DFT results

With HSE06@PBE, we obtain for a two-dimensional (2D) nanosheet of MoSeTe (bilayer, 180° twist, Te on top of Se) (remark: doubtful) an E_vac − E_VBM of 5.60 eV.